Simulation summary

When Ag on Zn's site next to Ga on Zn's site in wurtzite ZnO (P63mc) (charge +1, spin 1/2, about C1 symmetry, nucleus: Zn with 4 O at 1.96 to 1.99 Å, 3.08 Å from the atom with the most spin) is calculated with r2SCAN on HSE06 geometries (remark: the isotropic part lacks core polarization), the isotropic hyperfine coupling constant of ⁶⁷Zn is -6.84 MHz and the ⁶⁷Zn anisotropic hyperfine constant b (A∥ = a + 2b) is 1.12 MHz.